{"formula": "RuCp2 adsorbed on Si(100)-(2×1), with one H on each dimer atom", "case": "non-dissociative adsorption, θ = 0.85 nm⁻²", "xc": "HSE06-D3//r2SCAN+rVV10", "remark": "not checked against measurements", "energy of adsorption, negative when adsorption is favorable [eV]": -0.65}
{"formula": "4-formula-unit SrTiO3 perovskite supercell with 1 Zr substituted for Ti", "case": "(001)-oriented film under -2% biaxial strain, space group P4, pseudocubic setting with a ≤ b", "xc": "DFT (LDA)", "remark": "the same calculation in PBEsol on the r2SCAN+rVV10 structure missed its lab check; for one orientation of the dopants", "clamped-ion permittivity ε∞,a": 5.77, "b-axis optical permittivity": 5.77, "ε∞ along c": 5.51}
{"formula": "N on O's site in amorphous In-Ga oxide (In:Ga = 1:1)", "case": "at an O site originally bonded to Ga at 1.83 Å, In at 2.09 Å, In at 2.10 Å", "xc": "DD-PBE0", "remark": "a learned potential made the glass; not checked against measurements, and a related check on crystals missed; a single hole may be bound too weakly; one site in one model; includes a lasting rearrangement of the glass", "effective two-electron correlation energy (U_eff) [eV]": 1.62}
{"formula": "low-density amorphous InGaZnO4 (5.53 g/cm³)", "case": "In atom (bonded to 5 O at 2.05 to 2.34 Å), quenched, defect-free, sample ID 7", "xc": "LAK on r2SCAN geometries", "remark": "such values missed their lab check, which had only other elements; a learned potential made the glass", "C_Q(¹¹⁵In) [MHz]": -271}